Task: estimate the DFT-r2SCAN result for Ru1 Sc2 Zn3 (R-3m).
Answer: mean Bader effective charge QB of Sc 1.49 e, mean Bader effective charge QB of Ru -1.49 e and mean Bader effective charge QB of Zn -0.50 e

Task: estimate the r2SCAN+rVV10 result for Ba5 Cr1 N5 (C2/m).
Answer: mean Bader effective charge QB of Ba 1.27 e, mean Bader effective charge QB of Cr 1.73 e and mean Bader effective charge QB of N -1.55 e

Task: estimate the r2SCAN+rVV10 result for Cl6 Rh1 Sc1 (C2).
Answer: mean Bader effective charge QB of Sc 2.01 e, mean Bader effective charge QB of Rh 1.01 e and mean Bader effective charge QB of Cl -0.50 e

Q: What does DFT-r2SCAN give for Hf3Rh4Zn (P4/mmm)?
A: The mean Bader effective charge QB of Hf is 1.67 e, the mean Bader effective charge QB of Rh is -1.31 e and the mean Bader effective charge QB of Zn is 0.25 e.

Q: What does r2SCAN+rVV10 give for C32H26F10N2O4 (P-1)?
A: The mean Bader effective charge QB of C is 0.35 e, the mean Bader effective charge QB of H is 0.12 e, the mean Bader effective charge QB of O is -1.23 e, the mean Bader effective charge QB of N is -1.34 e and the mean Bader effective charge QB of F is -0.67 e.

Q: What does DFT-r2SCAN give for Ir1 Pt7 Rh4 (P-3m1)?
A: The mean Bader effective charge QB of Rh is 0.15 e, the mean Bader effective charge QB of Ir is 0.07 e and the mean Bader effective charge QB of Pt is -0.10 e.

Q: What does DFT-r2SCAN give for Ba4Zn3Ga5 (P-6m2)?
A: The mean Bader effective charge QB of Ba is 1.21 e, the mean Bader effective charge QB of Zn is -0.46 e and the mean Bader effective charge QB of Ga is -0.69 e.

Q: What does DFT-r2SCAN give for LaGeSi (Immm)?
A: The mean Bader effective charge QB of La is 1.45 e, the mean Bader effective charge QB of Ge is -0.86 e and the mean Bader effective charge QB of Si is -0.59 e.

Task: estimate the DFT-r2SCAN result for Al1 S1 Y2 (Cmcm).
Answer: mean Bader effective charge QB of Y 1.57 e, mean Bader effective charge QB of Al -1.47 e and mean Bader effective charge QB of S -1.68 e

Task: estimate the r2SCAN+rVV10 result for Br6 I2 Li1 Rb1 (P1).
Answer: mean Bader effective charge QB of Rb 0.86 e, mean Bader effective charge QB of Li 0.91 e, mean Bader effective charge QB of I 0.51 e and mean Bader effective charge QB of Br -0.47 e

Q: What does DFT-r2SCAN give for YSc2Ru (Cmcm)?
A: The mean Bader effective charge QB of Y is 1.18 e, the mean Bader effective charge QB of Sc is 0.96 e and the mean Bader effective charge QB of Ru is -3.11 e.

Q: What does DFT-r2SCAN give for Cu2 O3 (Fdd2)?
A: The mean Bader effective charge QB of Cu is 1.34 e and the mean Bader effective charge QB of O is -0.90 e.